Simulation summary

compound, symmetry, case, theory, result
ZnS, F-43m, "S on Zn's site at the perfect screw dislocation, Burgers vector 1/2⟨110⟩, line along ⟨110⟩, core structure: shuffle set, in the middle of a six-membered ring, one defect per 15.2 Å of line", r2SCAN, "shortest interatomic distance from S in the bulk crystal (charge state 0) 2.34 Å; Lowdin charge of S, bulk defect in charge state 0 0.07 e; bulk defect relaxation volume (q = 0) 9.3 Å^3"
Mo, Im-3m, "S interstitial at a ⟨100⟩ edge dislocation, b = ⟨100⟩, line direction ⟨011⟩, slip plane (011), defect spacing of 8.9 Å along the line", PBEsol, "shortest bond length of S at the dislocation core 2.44 Å; q_Löwdin(S) at the dislocation core -0.05 e; distance r from the core center, most stable site 1.1 Å; excess Voronoi volume of the lowest-energy site, evaluated in the undecorated dislocation core 10.3 %"
Si, Fd-3m, "S on Si's site at the perfect screw dislocation, Burgers vector 1/2⟨110⟩, line along ⟨110⟩, core structure: glide set, reconstructed with a double period, one defect per 15.4 Å of line", r2SCAN, "distance between S and its closest neighboring atom at the core, charge 0 2.20 Å; Löwdin Q(S), core site, charge state 0 -0.26 e; lowest-energy site to core center distance (q = 0) 0.8 Å; excess Voronoi cell volume in the defect-free core at its preferred segregation site (charge state 0) 4.7 %"